compound  space group  system  functional  remark  result
L12 Al3Ce (111) surface  -  19.9 Å thick film  r2SCAN  doubtful  D(E) averaged from about 0.2 eV below to about 0.2 eV above E_F 1.366 states/eV per atom
Zn2CdMg3O6  P1  point defect V_O⁰ (site 6 of 6), 24 atoms per supercell  PBEsol  -  mean outward displacement of first-shell atoms from the defect site -0.060 Å; maximum host-atom displacement 0.706 Å